First-principles data

Q: What does r2SCAN+rVV10 give for trigonal sodium magnesium scandium chloride (NaMgScCl6) [P-31c, No. 163]?
A: The mean Bader basin volume (Na) is 9.4 Å³, the mean Bader basin volume (Mg) is 5.4 Å³, the mean Bader basin volume (Sc) is 9.6 Å³ and the mean Bader basin volume (Cl) is 31.3 Å³.

Q: What does r2SCAN+rVV10 give for monoclinic K2Tl2Se2S [C2/m, No. 12]?
A: The mean Bader basin volume (K) is 22.2 Å³, the mean Bader basin volume (Tl) is 31.3 Å³, the mean Bader basin volume (Se) is 39.2 Å³ and the mean Bader basin volume (S) is 33.5 Å³.

Task: estimate the DFT (r2SCAN) result for monoclinic CaC2O4 [C2/m, No. 12].
Answer: mean Bader basin volume (Ca) 12.1 Å³, mean Bader basin volume (C) 5.3 Å³ and mean Bader basin volume (O) 16.9 Å³

Task: estimate the r2SCAN+U result for monoclinic barium vanadium oxide (Ba5V5O14) [C2, No. 5].
Answer: mean Bader basin volume (Ba) 22.6 Å³, mean Bader basin volume (V) 7.8 Å³ and mean Bader basin volume (O) 13.9 Å³

Task: estimate the DFT (r2SCAN) result for rhombohedral Ra3(AsO4)2 [R-3m, No. 166].
Answer: mean Bader basin volume (Ra) 26.4 Å³, mean Bader basin volume (As) 7.7 Å³ and mean Bader basin volume (O) 15.6 Å³

Task: estimate the DFT (r2SCAN) result for PrP5 [P21/m].
Answer: mean Bader basin volume (Pr) 20.9 Å³ and mean Bader basin volume (P) 22.1 Å³

Task: estimate the DFT (r2SCAN) result for tetragonal intermetallic ScTiSn [P4/nmm, No. 129].
Answer: mean Bader basin volume (Sc) 13.0 Å³, mean Bader basin volume (Ti) 15.7 Å³ and mean Bader basin volume (Sn) 36.2 Å³

Q: What does DFT (r2SCAN) give for tetragonal intermetallic Mg2TiPd9 [P4/mmm, No. 123]?
A: The mean Bader basin volume (Mg) is 5.4 Å³, the mean Bader basin volume (Ti) is 9.5 Å³ and the mean Bader basin volume (Pd) is 17.8 Å³.

Q: What does DFT (r2SCAN) give for rhombohedral CuMnTeS [R3m, No. 160]?
A: The mean Bader basin volume (Cu) is 15.3 Å³, the mean Bader basin volume (Mn) is 14.6 Å³, the mean Bader basin volume (Te) is 34.8 Å³ and the mean Bader basin volume (S) is 27.8 Å³.

Task: estimate the r2SCAN+rVV10 result for triclinic C16H32N8O4PtS4 [P-1, No. 2].
Answer: mean Bader basin volume (N) 12.8 Å³, mean Bader basin volume (H) 5.5 Å³, mean Bader basin volume (Pt) 20.8 Å³, mean Bader basin volume (C) 7.9 Å³, mean Bader basin volume (O) 17.6 Å³ and mean Bader basin volume (S) 24.3 Å³

Q: What does r2SCAN+U give for triclinic CuFeP2O7 [P1, No. 1]?
A: The mean Bader basin volume (Cu) is 10.7 Å³, the mean Bader basin volume (Fe) is 9.3 Å³, the mean Bader basin volume (P) is 2.7 Å³ and the mean Bader basin volume (O) is 13.6 Å³.

Task: estimate the DFT (r2SCAN) result for YFe6Ge6 [Cmcm].
Answer: mean Bader basin volume (Y) 13.9 Å³, mean Bader basin volume (Fe) 11.8 Å³ and mean Bader basin volume (Ge) 16.8 Å³

Task: estimate the r2SCAN+rVV10 result for monoclinic barium zirconium chloride (BaZrCl6) [C2/c, No. 15].
Answer: mean Bader basin volume (Ba) 26.0 Å³, mean Bader basin volume (Zr) 11.5 Å³ and mean Bader basin volume (Cl) 31.7 Å³

Q: What does DFT (r2SCAN) give for orthorhombic intermetallic ScAuGaAl [Pmmm, No. 47]?
A: The mean Bader basin volume (Sc) is 10.8 Å³, the mean Bader basin volume (Au) is 25.9 Å³, the mean Bader basin volume (Ga) is 18.9 Å³ and the mean Bader basin volume (Al) is 13.4 Å³.

Task: estimate the DFT (r2SCAN) result for Zr2V4Ge3C3 [C2/c].
Answer: mean Bader basin volume (Zr) 12.9 Å³, mean Bader basin volume (V) 9.4 Å³, mean Bader basin volume (Ge) 19.7 Å³ and mean Bader basin volume (C) 11.8 Å³

Q: What does DFT (r2SCAN) give for beta-Nb2N?
A: The mean Bader basin volume (Nb) is 15.3 Å³ and the mean Bader basin volume (N) is 9.8 Å³.